1. platinum dibismuthide (PtBi2) (P-3m1): DFT (r2SCAN) E_form -0.22 eV atom⁻¹
2. SrAcI5 (P2/m): r²SCAN+rVV10 E_form -1.80 eV atom⁻¹
3. ThCu2Sn2 (P4/nmm): r²SCAN+rVV10 E_form -0.40 eV atom⁻¹
4. PbFCl-type barium bromide fluoride: r²SCAN+rVV10 E_form -3.48 eV atom⁻¹